Simulation summary

## rocksalt tin monophosphide, zinc substitutional on tin, 1-in-16 replacement
PET-OMat-S (machine-learned potential) results
ΔE_sub: 0.31 eV